1. Al₂GaScO₆ (R3), neutral V_Al (site 1 of 2), 40-atom supercell, referenced to the pure elements: PBEsol (remark: doubtful: it includes the strain energy of another functional's geometry) formation energy E_f 12.29 eV
2. PdLi₂H₄ (I4/mmm), neutral V_H, 28-atom supercell, referenced to the pure elements: revTPSS (remark: doubtful: it includes the strain energy of another functional's geometry) formation energy E_f 1.06 eV
3. ZrSi₂N₄ (Pm), neutral Siᵢ, 28-atom supercell, referenced to the pure elements: PET-OMat-S (machine-learned potential) formation energy E_f 0.22 eV
4. ordered Sn₀.₁Ge₀.₉ (Cm), neutral V_Ge (site 7 of 9), 30-atom host supercell, Sn-rich regime: PBE (remark: doubtful) formation energy E_f 1.80 eV
5. Co2ZrSi2 (I4/mmm), neutral Co vacancy, 25-atom cell, from the pure elements: PBEsol formation energy E_f 1.59 eV
6. Ga3AsSb2 (Cm), neutral Sb-on-As antisite, 30-atom cell, from the pure elements: WC (remark: doubtful: it includes the strain energy of another functional's geometry) formation energy E_f 0.18 eV
7. InTlTe₅ (I4̄), neutral Hᵢ, 28-atom supercell, referenced to the pure elements: MACE-MPA-0 (machine-learned potential) formation energy E_f 0.40 eV
8. LuF3 (P-3c1), neutral F vacancy (next to 6 F and 3 Lu), 24-atom cell, F-rich: SevenNet-0 (machine-learned potential) formation energy E_f 5.03 eV
9. Li2LuIn (Fm-3m), neutral In-on-Li antisite, 32-atom cell, from the pure elements: PBE formation energy E_f 0.20 eV
10. ordered Ge₀.₂₅Si₀.₇₅O₂ (Pmmm), neutral V_O (site 3 of 4), 36-atom supercell, referenced to the pure elements: PBEsol+D3 (remark: doubtful: it includes the strain energy of another functional's geometry) formation energy E_f 5.01 eV
11. ordered Ta₀.₅Nb₀.₅C (P4/mmm), neutral Nb_Ta, 32-atom supercell, referenced to the pure elements: MACE-MPA-0 (machine-learned potential) formation energy E_f 0.15 eV
12. Al₃GaCdZnO₈ (R3m), neutral V_Al, 28-atom supercell, referenced to the pure elements: r²SCAN+rVV10 (remark: doubtful: it includes the strain energy of another functional's geometry) formation energy E_f 12.23 eV
13. ordered InSb₀.₅As₀.₅ (P4̄m2), neutral Cuᵢ, 32-atom supercell, referenced to the pure elements: LDA (remark: doubtful: it includes the strain energy of another functional's geometry) formation energy E_f 1.08 eV
14. SiAl₂ (P3̄m1), neutral V_Si, 27-atom host supercell, Al-rich regime: LAK formation energy E_f 0.12 eV
15. ordered Si₀.₁₂₅Ge₀.₈₇₅ (Cm), neutral V_Si, 32-atom host supercell, Si-rich regime: PBEsol (remark: doubtful: it includes the strain energy of another functional's geometry) formation energy E_f 2.24 eV
16. MgHgS2 (P-4m2), neutral S vacancy, 32-atom cell, from the pure elements: r2SCAN formation energy E_f 2.35 eV